Task: estimate the r²SCAN molecular dynamics result for the recoil ejection of F from the surface of OH-terminated a-InGaZnO4, reconstructed, then dosed with HF at 5.2 nm⁻² (kick along the outward normal to the F atom, which has 1 F-Zn bond to the surface and lies 0.69 Å below the highest atom, 1.16 nm² cell at 0 K, one trajectory after a recoil of 6.383 eV) (remark: the fragment may still share charge with the slab where its flight was stopped; a learned potential made the glass).
Answer: kinetic energy of the F along the normal (at 56.75 fs) 2.04 eV, kinetic energy of the F along the normal (at 67.25 fs) 1.76 eV and kinetic energy of the F along the normal (at 79.25 fs) 1.57 eV